DFT results

r²SCAN run on Cd3Cs2Nb2S9 (space group P1) finished: volume = 32.2 Å³ per atom